amorphous InGaZnO4, O atom (bonded to 3 In; 2.93 Å from the defect) at an O vacancy holding one H (charge -1; as H on metal; the missing O was bonded to 1 In, 1 Ga and 1 Zn; nearest metals Ga at 1.4 Å, In at 1.7 Å, Zn at 2.2 Å, Zn at 3.3 Å and In at 3.5 Å) by r2SCAN (remark: not checked against measurements; a learned potential made the glass; metals trap two of the electrons, and in HSE06 such forms are almost never as stable as charge +1; without the cell's charged background, about 0.2 eV higher per unit of positive charge; with the core hole its sign may differ) => initial-state ΔBE(O 1s) vs. the O mean in the defect-free film -0.36 eV, initial-state O 1s core-level shift (CLS) from the same atom's binding energy in the pristine structure 0.03 eV